Simulation summary

[DFT (PBEsol)] trigonal Ta₄Nb₄CN₃ (P3m1), neutral N vacancy (site 2 of 3), 48-atom cell, from the pure elements: ΔEf = 3.49 eV
[PET-MAD-S 1.6 (machine-learned potential)] tetragonal Hf₂Zr₃N₅(110) surface (I4/mmm), 9.1 Å film: E_surf = 1.39 J/m^2
[r2SCAN meta-GGA] rhombohedral Hf₅N₄(101̄1) surface (R3̄m), 8.2 Å film (remark: doubtful: the cells may differ in a second way, such as a distortion that only some of them made, so their differences needn't come from the stated change): E_surf = 2.08 J/m^2
[r2SCAN meta-GGA] clinoenstatite-type MgGeO₃, B replacing Ge, 12.5% B: total spin magnetic moment of the cell = 1 μ_B, maximum site-projected spin moment = 0.623 μ_B
[WC] hexagonal Ti₆CoSb₂ (P6̄2m): mean density of states in a window of roughly ±0.4 eV centred on EF = 1.040 states/eV per atom
[rVV10] PdSnSe4 (C2/m): wavenumber of the lowest-lying optical phonon at the Brillouin zone centre (negative if imaginary) = 74.18 cm^-1
[HSE06 hybrid DFT] Hf2ZrTiO8 (P-42m), neutral Hf interstitial, 24-atom cell: calculated width of the largest electronic gap close to EF = 3.112 eV, calculated E_gap (HOMO-LUMO) = 1.090 eV
[r2SCAN meta-GGA] monoclinic Sr₂SiF₈ (C2/m): V/N = 14.1 Å³ per atom